Simulation summary

- amorphous SiO2 surface with a coverage of 4.1 OH/nm², etch step (*O)SiF3 + CHF3(g) → *OCHF2 + SiF4(g) (CHF3 breaking the last Si-O back bond; once the site has reacted with 2 HF), initial d(Si-F) = 1.56, 1.57, 1.57 Å and d(Si-O) = 1.60 Å at the reacting Si, 1.60 Å bond broken, cell area 1.45 nm²: transition-state theory on r2SCAN+rVV10 (remark: this method missed its lab check on barriers; one patch of a glass that a learned potential made; one site of one small amorphous model; the saddle may be that of another motion; the surface is metastable, as it has a lower form) log₁₀[r(1 Torr, 25 °C)/s⁻¹] for reaction from the gas phase (r per free site) -27.1, log₁₀[r(1 Torr, 250 °C)/s⁻¹] for reaction from the gas phase (r per free site) -14.7, log₁₀[r(1 Torr, 600 °C)/s⁻¹] for reaction from the gas phase (r per free site) -7.9, log₁₀ of the surface reaction rate constant k (s⁻¹) from the adsorbed state at 25 °C -21.6, log₁₀ of the surface reaction rate constant k (s⁻¹) from the adsorbed state at 250 °C -7.0, log₁₀ of the surface reaction rate constant k (s⁻¹) from the adsorbed state at 600 °C 0.8